First-principles data

| crystal | space group | case | theory | result |
|---|---|---|---|---|
| Cu2Sn2Y | P4/nmm | (113)-oriented surface | r2SCAN meta-GGA | electron work function 4.34 eV |
| DyTiSbO6 | Pna21 | - | r2SCAN meta-GGA | incompressibility 189 GPa |
| Al3Au8La3 | C2/m | - | r2SCAN meta-GGA | ΔEf -0.79 eV atom⁻¹ |
| FeCo2Ni8 | C2/m | - | r2SCAN meta-GGA | magnetization M 1.13 μB per atom |